| Compound | Symmetry | Case | Method | Remark | Result |
|---|---|---|---|---|---|
| Ag2Cr2S6Sb | C2/m | - | PBEsol | - | lowest zone-centre optic mode frequency (negative when imaginary) 18.45 cm^-1 |
| AuPSr | I4_1md | (100) surface, 10.7 Å thick film | WC | doubtful: it includes the strain energy of another functional's geometry | surface energy γ 0.94 J/m² |
| Hf6N7Ti | R-3m | - | r²SCAN-L | - | density of states within about 0.4 eV of the Fermi energy 0.328 states/eV per atom |
| Sr2MnTeO6 | I4/m | (100) surface, 5.6 Å film | r²SCAN+rVV10 | not the ground state | EA 4.05 eV |
| Sr4Ag | Pm-3m | neutral N interstitial, 35-atom cell | HSE06 | - | density of states within about 0.4 eV of the Fermi energy 0.777 states/eV per atom |
| Co2Cu3Ni | P3m1 | - | HSE06 | - | density of states within about 0.2 eV of the Fermi energy 0.317 states/eV per atom; spin polarization near the Fermi level -29.43 %; maximum local spin moment 2.104 Bohr magnetons |
| BaIrO6Sc | P312 | neutral interstitial H atom, 27 atoms per supercell | r²SCAN | - | density of states within about 0.4 eV of the Fermi energy 0.312 states/eV per atom; spin polarization near the Fermi level 94.30 %; total spin magnetic moment of the cell 7 Bohr magnetons; maximum local spin moment 1.052 Bohr magnetons |
| Al2O6SrTi | C2/c | - | MACE-MPA-0 (machine-learned potential) | without LO-TO splitting | highest Γ-point phonon frequency 804 cm^-1 |
| GeInO3 | P-31m | (10-10) surface, 13.9 Å thick film | PBEsol | - | computed bandgap energy 1.23 eV |
| Ga8Mg2Pd | P4/mmm | neutral Pd antisite on the Mg site, vs. pure elements, 33 atoms/cell | r²SCAN | - | formation energy -0.42 eV |
| Hf4N4V | I4/m | (100) surface, 10.3 Å thick film | r²SCAN | - | surface energy γ 2.13 J/m² |
| CuMoNi | P-6m2 | - | SevenNet-0 (machine-learned potential) | - | ΔHf 0.05 eV/atom |